When Ca<sub>Y</sub> in bixbyite Y<sub>2</sub>O<sub>3</sub> (site 8a, first coordination shell 6 × O, average site–O distance 2.28 Å) is calculated with DD-RSH-CAM, the distance between Ca and its nearest neighbor O in the +1 charge state is 2.30 angstrom and the displacement of Ca from the lattice site in charge state +1 is 0.11 angstrom.